DFT results

the gas-phase dissociation GeI4⁺ (rearranged) → GeI3 + I⁺ was studied in ωB97M-V//ωB97X-D3(BJ) (remark: not checked against measurements), where its dissociation energy at 0 K equals 3.38 eV.
Within B3LYP-D4/C-PCM with 12 explicit outer waters, the aqueous [Ba(OH)$_2$(H$_2$O)$_6$] complex (square antiprismatic, singlet) is found to have a mean Ba–O(hydroxo) distance of 2.700 Å, a Ba–water bond distance (avg.) of 2.934 Å, a number of H-bonds donated to outer-shell waters of 9 and a number of hydrogen bonds accepted from outer-sphere water molecules of 5.
Within r2SCAN on r2SCAN+rVV10 geometries, a free-standing (110) film of 12 cation layers cut from tetragonal (P42/nmc) HfO2 (indexed on a 3.6 × 3.6 × 5.2 Å cell, bare) (remark: not checked against measurements) is found to have an E(parent bulk) − E(monoclinic P21/c bulk) of 147.5 meV per cation.
Within harmonic transition-state theory on optB88-vdW//rev-vdW-DF2, the reaction HiPr-amd* → iPr-amd* + H* on Si-terminated CoSi2(111) (HiPr-amd: N,N'-diisopropylacetamidine, iPr-amd: N,N'-diisopropylacetamidinate) (remark: the same calculation in rev-vdW-DF2 missed its lab check on barriers; the barrier may be too low, as DFT didn't follow the whole path) is found to have a log10 k$_f$(200 °C) in s⁻¹ of 5.5, a log10 k$_f$(300 °C) in s⁻¹ of 6.8, a log10 k$_f$(400 °C) in s⁻¹ of 7.7, a log10 of the reverse rate constant in s⁻¹ at 300 °C, per site at unit coverages of 5.7 and a log10 γ at 300 °C, γ = reaction probability per gas-surface collision of 0.0.
Within rev-vdW-DF2, the reaction cyclo[CH2CH2CH2CHCH2CH2CHCH]* → cod* + H* on Al-terminated θ-CuAl2(001) (cod: 1,5-cyclooctadiene) (remark: the surface itself rearranges) is found to have a d$_{TS}$(C-H), breaking bond of 1.89 Å, an absolute value of the transition-state imaginary frequency, frozen slab of 334 cm^-1, a net QTAIM charge on the adsorbate in the transition state of -2.23 e and a change in forward activation energy on including zero-point energy of -0.15 eV.
Within RPBE on rescaled r2SCAN geometries, a free-standing 0.63 nm diameter [10-10] nanowire of molybdenum phosphide (space group P-6m2, #187) (12 atoms per repeat, as Mo6P6) (remark: partly reconstructed from the ideal cut) is found to have an electronic density of states at the Fermi energy, N(E$_F$) of 0.405 states/(eV atom).
Within HSE06 on r2SCAN geometries, a Zn atom (bonded to 4 O; 3.17 Å from the defect) at interstitial H (charge +1; as a hydroxyl; nearest metals In at 2.6 Å, In at 2.7 Å, In at 2.8 Å, Ga at 2.8 Å and Zn at 2.9 Å) in non-crystalline InGaZnO$_4$ formed by cooling at 270 kelvin per picosecond (remark: such values missed their lab check; a learned potential made the glass; includes a lasting rearrangement of the glass; the sign means little, as η is near 1) is found to have a ⁶⁷Zn quadrupole coupling constant (C_Q) of -19.1 MHz.
the gas-phase ion-pair formation e⁻ + Zn(NCO) → Zn⁺ + NCO⁻ + e⁻ was studied in PBE0-D3(BJ)//ωB97X-D3(BJ) (remark: not checked against measurements), where its thermochemical threshold at 0 K equals 7.88 eV.
A Re$_{\mathrm{Al}}$ center in α-aluminum oxide (space group R-3c, #167) (charge +1, 3 unpaired electrons, no free-carrier scattering, 1e20 defects/cm³, averaged over directions) was studied in PBEsol (partly with r2SCAN force constants) + T-matrix and Boltzmann transport (remark: the same calculation in r2SCAN missed its lab check on dopants that give free carriers; the defect's scattering is probably a little low; leaves out scattering by the defect's spin or reorientation; may not be converged in the phonon mesh), where its phonon thermal conductivity at 200 K equals 36.3 W m-1 K-1, its phonon thermal conductivity at 400 K equals 18.5 W m-1 K-1 and its phonon thermal conductivity at 600 K equals 13.0 W m-1 K-1.
Within HSE06 hybrid DFT, As on Si's site next to interstitial C in diamond cubic Si (space group Fd-3m) (charge 0, spin 1/2, about Cs symmetry, nucleus: Si with 4 Si at 2.32 to 2.36 Å, 3.32 Å from the atom with the most spin, mean of 2 alike) (remark: sensitive to the k-mesh; the isotropic part lacks core polarization) is found to have a smallest-magnitude principal value of the ²⁹Si hyperfine tensor of -23.7 MHz, an intermediate-magnitude principal value of the ²⁹Si hyperfine tensor of -24.3 MHz and a ²⁹Si A-tensor eigenvalue of greatest magnitude of -37.8 MHz.
Within DD-PBE0 on HSE06 geometries, a Mg$_{\mathrm{C}}$ center in diamond (carbon) (charge +1, spin 3/2, about Td symmetry) (remark: such values missed their lab check; not corrected for spin contamination; values under 150 MHz may be the supercell's) is found to have a spin-spin dipolar zero-field splitting parameter D of 0.00 MHz and a magnitude of the zero-field splitting parameter E (spin-spin contribution only) of 0.00 MHz.
Ga-doped polar orthorhombic Hf$_{0.5}$Zr$_{0.5}$O$_2$ (Pca2₁) with Ga on 6.25% of cation sites and charge-compensating vacancies on 1.56% of O sites ((111) film at -1% biaxial strain, one quasi-random Hf15Zr15Ga2O63 cell, single domain, axis 1 the long one and 3 along the polarization as counted from fluorite) was studied in r2SCAN+rVV10 (remark: not checked against measurements), where its second-order elastic constant C44 equals 77 GPa, its second-order elastic constant C55 equals 65 GPa and its second-order elastic constant C66 equals 107 GPa.
perovskite-type SrZrO$_3$ (stress-free, space group Pnma) was studied in r2SCAN+rVV10 (remark: not checked against measurements), where its shortest pseudocubic lattice constant equals 4.095 Å, its middle pseudocubic lattice constant equals 4.103 Å, its longest pseudocubic lattice constant equals 4.103 Å, its V$_{cell}$/Z equals 68.93 Å^3 and its largest atomic shift from an ideal position equals 0.45 Å.
Within transition-state theory on rev-vdW-DF2//r2SCAN+rVV10, MoO2Br2 adsorbed on clean (001) surface of C54-type TiSi$_2$ (1.57 nm² cell) (remark: not checked against measurements; includes a rearrangement of the surface; the slab has a lower form) is found to have an Arrhenius activation energy for molecular desorption (250 °C) of 5.38 eV, a log10(k$_{des}$/s⁻¹) for molecular desorption at 150 °C of -44.8, a log10(k$_{des}$/s⁻¹) for molecular desorption at 250 °C of -32.5, a log10(k$_{des}$/s⁻¹) for molecular desorption at 350 °C of -24.2 and a log10(k$_{des}$/s⁻¹) for molecular desorption at 450 °C of -18.2.
A nearest-neighbor Sn$_{\mathrm{Si}}$–V$_{\mathrm{O}}$ pair in alpha-quartz silicon dioxide (space group P3$_2$21, #154) (charge +2, atom: O with 1 Si at 1.63 Å and 1 Sn at 1.93 Å, 1.9 Å from the defect) was studied in r2SCAN ΔSCF (remark: such values missed their lab check), where its core-hole screening component of the oxygen 1s XPS chemical shift vs. the defect-free crystal equals -0.75 eV.
Within a collision-limit estimate on CCSD(T)//PBE0-D3(BJ), the gas-phase reaction W(CO)5(py) → W(CO)5 + pyridine (py: pyridine) (remark: not checked against measurements) is found to have a log10 of the upper limit to the high-pressure-limit rate constant (s⁻¹) at 200 °C of 0.8, a log10 of the upper limit to the high-pressure-limit rate constant (s⁻¹) at 300 °C of 4.0 and a log10 of the upper limit to the high-pressure-limit rate constant (s⁻¹) at 400 °C of 6.2.